Crystal & Case & Functional & Remark & log₁₀ of the reaction probability per gas-surface collision at 300 °C, without blocking by the layer \\
\hline
the reaction MoCl4* → MoCl3* + Cl* on Mo(321) precovered with 7.2 Cl per nm² & 1.11 nm² cell & harmonic transition-state theory on optB88-vdW//rev-vdW-DF2 & the same calculation in rev-vdW-DF2 missed its lab check on clean surfaces' barriers; the saddle has no imaginary mode on a rigid slab; the layer rearranges into a higher form than its reference, and a lower one may exist; the saddle is mainly another motion than the bond's breaking; may be too fast, as any rise to the separated fragments isn't counted & 0.0 \\
CH$_3$OH* dissociation to CH$_3$O* + H* on CO/Ir(111) with 3.9 CO species/nm² & lateral cell area: 1.03 nm² & harmonic transition-state theory on rev-vdW-DF2 & this method missed its lab check on clean surfaces' barriers; any barrier to entering the layer is left out & -4.3 \\
reaction Rh(EtCp)(cod)* → Rh(EtCp)* + cod* on Rh(111) precovered with 1.3 (EtCp) per nm² & 1.57 nm² cell, cod: 1,5-cyclooctadiene & harmonic transition-state theory on optB88-vdW//rev-vdW-DF2 & the same calculation in rev-vdW-DF2 missed its lab check on clean surfaces' barriers; any barrier to entering the layer is left out; DFT didn't follow the whole path; may be too fast, as any rise to the separated fragments isn't counted & -2.8 \\
HCOOH* → HCO* + OH* on C$_2$H$_5$-precovered Ru(0001) (4.9 C$_2$H$_5$/nm²) & lateral cell area: 1.02 nm² & harmonic transition-state theory on RPBE//rev-vdW-DF2 & the layer has a lower arrangement that the search missed; the search may have missed a lower arrangement of the layer; any barrier to entering the layer is left out & -13.9 \\